| Compound | Space group | System | Method | Remark | Result |
|---|---|---|---|---|---|
| HfO2(001) (monoclinic, clean surface) | - | O atom (bonded to H and O, and to Hf of the surface) of intact adsorbed H2O2, coverage 0.95 per nm² | r2SCAN ΔSCF on r2SCAN+rVV10 geometries | not checked against measurements; the surface is metastable, as it has a lower form; at best metastable, as a reacted form is lower; a bond of the surface opens; less sure, as electrons probably drifted into a level that the hole pulls down | O 1s core-level shift with respect to O bound to H and another O in gaseous H2O2 0.27 eV; ΔE_final O 1s vs. O bonded to H and O in H2O2 vapour -2.28 eV |
| tetragonal HfSiO4 | I41/amd, no. 141 | P-vacancy pair (P_Si–V_Hf), charge -3, atom: O with 1 Si at 1.58 Å and 1 Hf at 2.05 Å, 2.2 Å from the defect | HSE06 ΔSCF on r2SCAN geometries | such values missed their lab check | E_B(O 1s) − E_B(O 1s, perfect crystal) -2.20 eV |
| a-Al2O3 on a-InGaZn4O7 | - | O atom (bonded to 3 Al at 1.76 to 1.83 Å; 3.4 Å from the defect's centre; 4.1 Å into the amorphous Al2O3 from the interface) at an O vacancy with 2 N in place of 2 O beside it (charge 0; 0.7 Å into the amorphous Al2O3 from the interface) in a stack | r2SCAN ΔSCF on HSE06 geometries | atoms' shifts narrowly missed their lab check; one small model of the interface; includes a wider rearrangement of the stack; atoms move off their sites | O 1s chemical shift from the average binding energy in the bulk-like region of the amorphous Al2O3 in the absence of the defect -0.40 eV |
| non-crystalline Ga-Zn oxide of metal composition Ga:Zn = 1:1 | - | O atom (neighbours Ga at 1.79 Å (which has 4 O), Zn at 1.96 Å (4 O), Zn at 1.99 Å (4 O)), defect-free, quenched sample 4 | HSE06 ΔSCF on r2SCAN geometries | not checked against measurements; a learned potential made the glass | O 1s core-level binding energy shift relative to the O average in the defect-free film -0.58 eV |
| monoclinic Ga2O3 | - | Be-Ti pair (Be_Ga–Ti_Ga), charge 0, on the Ga site with 4 O at 1.84 to 1.87 Å and the Ga site with 6 O at 1.94 to 2.08 Å, atom: O with 1 Ti at 1.81 Å, 1 Be at 1.87 Å and 1 Ga at 2.03 Å, 1.8 Å from the defect | PBEsol ΔSCF on r2SCAN geometries | such values missed their lab check | O 1s core-level shift relative to the same site in the perfect crystal -0.14 eV; O 1s binding energy minus its site-averaged value in the defect-free lattice -0.36 eV |
| slab of orthorhombic Hf0.5Zr0.5O2 between the (001) faces of two tungsten electrodes, with a further 6.0 O atoms per square nanometre | - | O atom (bonded to 2 W at 2.03 to 2.45 Å and 2 Hf at 2.12 to 2.35 Å; 2.4 Å from the defect's centre; 1.7 Å into the orthorhombic Hf0.5Zr0.5O2 from the electrode's outer plane that the polarization points away from) at interstitial H (0.9 Å outside the electrode's outer plane that the polarization points away from) in a stack | PBEsol ΔSCF on r2SCAN geometries | atoms' shifts narrowly missed their lab check; one small model of the interface; the stack has a lower, rebuilt form | change in the same atom's O 1s binding energy on introducing the defect -0.04 eV; O 1s core-level shift in the initial-state approximation, with respect to the same atom in the absence of the defect -0.12 eV; core-hole screening contribution to the O 1s shift with respect to the same atom in the absence of the defect 0.08 eV |
| α-cristobalite SiO2(101) with 4.9 Q³ silanols/nm² | - | O atom (in H5O3Si2; bonded to 2 O) of the adsorbed product of the step O-SiH2(SiH3)* + O3 → O-SiH(SiH3)(OOOH)* (earlier: Si3H8 binds at O-H and loses SiH3 as SiH4), coverage 0.61 per nm² | r2SCAN ΔSCF on r2SCAN+rVV10 geometries | not checked against measurements; the product may have lower forms; less sure, as electrons probably drifted into a level that the hole pulls down | ΔBE(O 1s) relative to the O atom bonded to 2 O atoms in O3(g) -6.86 eV; screening contribution to the O 1s CLS vs. O bonded to 2 O in gas-phase O3 -2.37 eV |
| sandwich of m-phase HfO2(010) between tungsten (110) slabs (oxygen content raised by 5.6 atoms per nm²) | - | O atom (bonded to 3 Hf at 2.04 to 2.09 Å; 3.0 Å from the defect's centre; 4.4 Å into the monoclinic HfO2(010) from the electrode's outer plane) at Si on Hf's site (2.0 Å into the monoclinic HfO2(010) from the electrode's outer plane) in a stack | LAK ΔSCF on r2SCAN geometries | atoms' shifts narrowly missed their lab check; one small model of the interface; includes a wider rearrangement of the stack | change in the same atom's O 1s binding energy on introducing the defect -0.71 eV |